Formula, Symmetry, Case, Theory, Remark, Result
TiN, Fm-3m, "cleavage through a sheet of S on N sites in the (100) plane, 2.79 S per nm² or 1 per 4 primitive cells of the plane, neutral cell, cut between atomic planes 2.12 Å apart, with Ti and N outermost on both sides", RPBE on rescaled r2SCAN geometries, not checked against measurements, "relaxed ΔW_sep per S atom (bulk-to-surface E_seg, negative if embrittling) -3.33 eV; relative change in relaxed work of separation with respect to the pure crystal -71.6 %; relaxed work of separation W_sep (both surfaces combined) 0.581 J/m2"
cubic copper, "Fm-3m, #225", "cleavage fracture on a (111) plane decorated with S_Cu substitutional defects, 18.09 S atoms/nm² (1 per primitive in-plane cell), charge-neutral supercell, cleaved between atomic layers 2.06 Å apart", PBEsol on rescaled r2SCAN geometries, the same calculation in r2SCAN missed its lab check, "relaxed ΔW_sep per S atom (bulk-to-surface E_seg, negative if embrittling) -0.76 eV; relative change in relaxed work of separation with respect to the pure crystal -67.5 %"